Calculated properties

r2SCAN run on orthorhombic Fe4Mn(001) (Fmmm), film thickness 9.9 Å finished: magnetic moment per atom = 2.20 Bohr magnetons per atom
PBEsol run on tetragonal Fe3Mn(110) (P4/mmm), film thickness 7.8 Å finished: magnetic moment per atom = 2.00 Bohr magnetons per atom
r2SCAN run on RuIr3Co2 (P-1) (remark: not the ground state) finished: magnetic moment per atom = 0.81 Bohr magnetons per atom
HSE06 run on hexagonal Pt5Fe(10-10) (P-62m), film thickness 12.4 Å finished: magnetic moment per atom = 0.97 Bohr magnetons per atom